{"compound": "CdGa4Sb4S", "space_group": "No. 160", "method": "HSE06", "calculated smallest direct gap [eV]": 0.76, "calculated band gap with SOC [eV]": 0.52, "calculated lowest direct bandgap including spin-orbit interaction [eV]": 0.52}